First-principles data

HSE06 hybrid DFT gives triclinic CuInSi4As4 [P1] a volume per atom of 22 Å^3/atom. GGA-PBE predicts that cubic Fe3GaH [Pm-3m] has a ħω_p (minimum over directions) of 3.52 eV, a largest principal value of the plasma frequency tensor of 3.52 eV, an rms Fermi velocity of 2.73 10⁵ m/s, a product of bulk resistivity and electron mean free path of 11.7 10⁻¹⁶ Ω m², a best-axis ρλ product of 11.7 10⁻¹⁶ Ω m² and a (ρλ)_max (worst axis) of 11.7 10⁻¹⁶ Ω m². r²SCAN+rVV10 gives rhombohedral Ba2AgO2Cl [R-3m] an enthalpy of formation of -2.3 eV/atom. r2SCAN meta-GGA gives hexagonal LaNi4Ge [P-6m2] an enthalpy of formation of -0.4 eV/atom. time-dependent LDA predicts that tetragonal barium hydride iodide (BaHI) [P4/nmm] has a main EELS peak energy (TDDFT) of 22.4 eV. r2SCAN meta-GGA predicts that orthorhombic CsLaCdTe3 [Cmcm] has a high-frequency dielectric constant ε_∞ of 5.85. r²SCAN+rVV10 predicts that monoclinic Y8C3I9 [C2/m] has a maximum plasma frequency of 2.16 eV and a maximum-to-median ratio of the three principal plasma frequencies of 2.7. r²SCAN+rVV10 gives TiNF [Imma] an enthalpy of formation of -2.4 eV/atom. HSE06 hybrid DFT gives trigonal Fr2YAcS4 [P-3m1] a calculated minimum direct band gap of 3.58 eV. r²SCAN+rVV10 predicts that PbZnTe2 [R3m] has a net spin moment of 0.0 μ_B/atom. r2SCAN meta-GGA predicts that In3GaN4 [I-42m] has a volume per atom of 14 Å^3/atom. r²SCAN+rVV10 gives tetragonal RbCrSCl [P4/nmm] an enthalpy of formation of -1.5 eV/atom. r²SCAN+rVV10 gives tetragonal cadmium iodide (CdI2) [P4_2/nmc] a volumetric mass density of 4.99 g/cm3, a signed distance to the hull of all other phases (positive above) of 30 meV per atom and an atomization energy per atom of 2.09 eV/atom. Measurements on CdI2 (phase not stated) find a cohesive energy of 1.77 eV per atom. Measurements on CdI2 (α (C6), P-3m1) find a density of 5.67 g/cm³. HSE06 hybrid DFT predicts that K5CuAs2 [P63/mmc] has a calculated band gap E_g of 1.0 eV. r2SCAN meta-GGA gives trigonal MgPb2H [P-3m1] a volumetric mass density of 8.51 g/cm3, an atomization energy per atom of 2.44 eV/atom and an electronic density of states at the Fermi level N(E_F) of 0.333 per eV per atom. r2SCAN meta-GGA predicts that monoclinic NaNbMoO6 [P2_1] has a volume per atom of 13 Å^3/atom.